Within PW6B95-D3(BJ)//ωB97X-D3(BJ), the gas-phase ligand exchange IrF6 + Al(CH3)2Cl → IrClF5 + Al(CH3)2F (remark: not checked against measurements; the saddle lies below the separated products; strong spin-orbit coupling is left out) is found to have an enthalpy of activation at 298 K relative to the separated reactants on the quartet path of -85.8 kJ/mol.
thermal ALD of Ru on Ru(10-15) from Ru(acac)3, then O3, then H2 (doses: 10 Pa for 2 s then 100 Pa for 10 s then 100 Pa for 10 s, with 5 s purges, acac: acetylacetonate) was studied in a mean-field microkinetic model on r²SCAN+rVV10//rev-vdW-DF2 (worse than guessing on published processes) (remark: this model missed its lab check; every site acts as a step edge in the model; the precursor already loosens a ligand as it lands; the model has no sink for the precursor's carbon, so any that stays limits growth), where its T_min of the ALD window (scan range 50–400 °C) equals 100 °C.
A H(i) center in tungsten semicarbide [P-31m, No. 162] (another low-energy site, H takes the site of one C and kicks it out, H with 6 W neighbors and 0.42 Å from the nearest ideal C site, host C off-lattice) was studied in DFT-r2SCAN, where its H LVM energy (lowest of 3 modes, fixed host) equals 91 meV, its second-lowest of the three local vibrational mode energies of H (host atoms fixed) equals 147 meV and its highest vibrational mode energy ħω of H (host atoms fixed) equals 147 meV.
An O atom (in C5O5W; bonded to C, and to W of the surface) of the adsorbed product of the step W(CO)6 → W(CO)5* + CO* on bare W(110) (coverage 0.88 per nm²) was studied in r²SCAN+rVV10 (remark: the product may have lower forms), where its length of the O–C bond equals 1.31 Å, its bond length between adsorbate O and surface W equals 2.06 Å and its z coordinate relative to the highest non-hydrogen atom of the slab without adsorbate equals 2.1 Å.